When a (001)-oriented polar orthorhombic ZrO2 film (space group Pca2_1) between two short-circuited IrAl(110) electrodes (8 cation planes thick, CsCl-type IrAl strained to fit the film, abrupt single-domain model, polarization counted from cubic fluorite, polarized from bottom to top, with one O moved from the film's outermost layer into the electrode at the top interface, one per 80 Å², neutral cell) is calculated with PBEsol on r2SCAN+rVV10 geometries (remark: the same calculation in r2SCAN+rVV10 missed its lab check), the energy to move that O into the electrode is 3.16 eV.
When a shorted capacitor of polar (Pca21) ZrO2 (001) between Ti-ended TiN(111) electrodes (8 cation planes thick, rock-salt TiN strained to fit the film, abrupt single-domain model, polarization counted from cubic fluorite, polarized from bottom to top, with one O moved from the film's outermost layer into the electrode at the top interface, one per 80 Å², neutral cell) is calculated with LDA on r2SCAN+rVV10 geometries (remark: the same calculation in r2SCAN+rVV10 missed its lab check; an electrode reconstructed; the defect may be spread over several sites), the energy to move that O into the electrode is -0.40 eV.